Calculated properties

crystal & system & functional & maximum F-Mo-F angle [deg] \\
\hline
gaseous MoF5Cl⁻ & doublet, anion of: chloropentafluoromolybdenum & ωB97X-D3(BJ) & 180 \\
gaseous Mo(iPr)F5⁻ & doublet, anion of: pentafluoro(isopropyl)molybdenum & ωB97X-D3(BJ) & 174 \\